DFT results

At the r²SCAN+rVV10 level, K2SnSe2 (P21/c) shows a magnetization M of 0.0 Bohr magnetons per atom.
At the r2SCAN level, a (10-2)-oriented double perovskite Sr2CaTeO6 surface (remark: perhaps lowered by a distortion) shows a surface energy of 1.3 J m⁻².
At the the study of doping limits (r²SCAN, against HSE06's band edges) level, chalcopyrite silver aluminium telluride shows an n-type doping limit below the CBM of 0.92 eV, an EF − EV at the p-type doping limit of -0.21 eV and a larger of the n-type and p-type doping limits of 0.92 eV.
According to HSE06, C5H3O5N3 (Pna21, no. 33) has a computed Eg of 3.2 eV.
At the HSE06 level, Cs2Zr(BO3)2 (R-3m, no. 166) shows a computed Eg of 5.2 eV.
At the r²SCAN+rVV10 level, Sm5Bi4Te (I4/m, no. 87) shows a formation energy per atom of -1.3 eV/atom.
At the r2SCAN level, Au2TiAl (Fm-3m, no. 225) shows an incompressibility of 156 GPa.
At the r2SCAN level, Hf3VMn8 (P3m1, no. 156) shows an incompressibility of 88 GPa.
According to band alignment (HSE06, as a correction to r²SCAN), the (001) surface of PbTiO3 (Pbam) (against: GaAs) (remark: from the mean of two faces 1.1 eV apart; the crystal distorts in a learned potential) has an E_CBM − E_CBM(GaAs) at the HSE06 level of 1.06 eV, a HSE06 hole injection barrier from GaAs of 0.28 eV and a lowest carrier injection barrier from GaAs calculated with the HSE06 hybrid functional of 0.28 eV.
At the r2SCAN level, AsTe (Fm-3m, no. 225) shows a modulus of elasticity in shear of 24 GPa and an elastic modulus of 65 GPa.
According to HSE06, CuAlOSe (P21/c, no. 14) has a computed Eg of 2.2 eV.
According to HSE06, SrGa2As2 (P63/mmc) has a computed minimum vertical gap between the valence and conduction bands of 0.35 eV and a computed fundamental gap including spin–orbit effects of 0.34 eV.